At the RPBE ΔSCF on r2SCAN+rVV10 geometries level, a surface Pt atom (bonded to 9 Pt, and to F of the adsorbate; 0.1 Å above the adsorbate-free surface's top heavy atom) beside adsorbed atomic F on bare Pt(111) (coverage 0.94 per nm²) (remark: its lab check passed, but had no case like this) shows a Pt 4f7/2 binding energy (referenced to the Fermi level, calibrated to one measured line) of 71.44 eV and a Pt 4f7/2 chemical shift referenced to the substrate's own Pt 4f7/2 line of 0.38 eV.